{"compound": "a free-standing (101) film of 6 cation layers cut from tetragonal (P42/nmc) ZrO2", "system": "indexed on a 3.6 × 3.6 × 5.2 Å cell, 1×2 cell, bare, doped with 2 Y for Zr and 1 O vacancy per 91 Å² cell, dopants in the second cation layer", "method": "r2SCAN on r2SCAN+rVV10 geometries", "remark": "not checked against measurements", "dopant solution energy (bixbyite Y2O3 consumed, monoclinic ZrO2 formed) [eV per Y]": -0.565, "Δ(E_vac,near − E_vac,far) on doping (faces near to and far from the dopants) [eV]": -0.54}
{"compound": "substrate-free HfO2 film 6 cation layers thick, cut parallel to the (001) plane of the monoclinic P21/c crystal", "system": "2×1 cell, bare, doped with 2 Y for Hf and 1 O vacancy per 53 Å² cell, dopants in the middle layers", "method": "r2SCAN on r2SCAN+rVV10 geometries", "remark": "not checked against measurements; the doped film is only metastable", "dopant solution energy (bixbyite Y2O3 consumed, monoclinic HfO2 formed) [eV per Y]": 0.850, "absolute change in vacuum-level offset upon doping [eV]": 0.15}
{"compound": "Pca2_1 Hf0.5Zr0.5O2 (001) slab in vacuum (6 cation layers)", "system": "polar axis c, Hf and Zr in alternate planes, 1×2 cell, with 2 × (OH⁻ added on the positive face and H⁺ added on the negative face), doped with 2 Y for Hf and 1 O vacancy per 53 Å² cell, dopants in the outermost cation layer at the polarization's negative face", "method": "LDA on r2SCAN+rVV10 geometries", "remark": "not checked against measurements", "dopant solution energy (bixbyite Y2O3 consumed, monoclinic HfO2 formed) [eV per Y]": -0.477}
{"compound": "a free-standing (01-12) film of 8 cation layers cut from α (corundum, R-3c) Al2O3", "system": "indexed on a 4.8 × 4.8 × 13.0 Å cell, 2×2 cell, bare, doped with 1 Y for Al per 97 Å² cell, dopants in the second cation layer", "method": "PBEsol on r2SCAN+rVV10 geometries", "remark": "not checked against measurements", "solution energy (taking up bixbyite Y2O3 and giving off corundum) [eV per Y]": 1.667, "Δ(E_vac,near − E_vac,far) on doping (faces near to and far from the dopants) [eV]": 0.07}